Co$_4$NiCu (P3m1) | EAM (force field) | lowest Γ-point phonon frequency excluding acoustic modes (imaginary reported as negative): 64.19 1/cm
CrMn$_2$Si (P4/mmm) | MACE-MPA-0 (machine-learned potential) | lowest Γ-point phonon frequency excluding acoustic modes (imaginary reported as negative): 147.1 1/cm